Simulation summary

r2SCAN run on Co₂CuTe (P-3m1, No. 164), (0001) surface plane finished: surface energy = 0.07 J/m2